Computed values

gaseous La(iPr-fmd)⁺ (doublet, rearranged, cation of: (N,N'-diisopropylformamidinato)lanthanum) was studied in ωB97X-D3(BJ), where its Hirshfeld charge on the La atom equals 0.82 e and its Hirshfeld spin population on the La atom equals 0.90.

Within ωB97X-D3(BJ), gaseous La(iPrCp)3⁻ (doublet, rearranged, anion of: tris(isopropylcyclopentadienyl)lanthanum) is found to have a Hirshfeld charge on the La atom of 0.42 e and a Hirshfeld spin population on the La atom of 0.60.

Within ωB97X-D3(BJ), gaseous LaCl3(SMe2)⁻ (doublet, anion of: trichloro(dimethyl sulfide)lanthanum) is found to have a Hirshfeld charge on the La atom of 0.21 e, a least positive Hirshfeld charge on one Cl atom of -0.43 e, a most positive Hirshfeld charge on one Cl atom of -0.41 e, a Hirshfeld charge on the dimethyl sulfide ligand of 0.03 e, a Hirshfeld spin population on the La atom of 0.84 and a lowest Hirshfeld spin population on one Cl atom of 0.01.

gaseous LaI2(OH) (name: hydroxodiiodolanthanum) was studied in ωB97X-D3(BJ), where its Hirshfeld charge on the La atom equals 0.88 e, its Hirshfeld charge on each I atom equals -0.29 e and its Hirshfeld charge on the hydroxo ligand equals -0.30 e.

gaseous LaCl2I (name: dichloroiodolanthanum) was studied in ωB97X-D3(BJ), where its Hirshfeld charge on the La atom equals 0.90 e, its Hirshfeld charge on each Cl atom equals -0.32 e and its Hirshfeld charge on the I atom equals -0.26 e.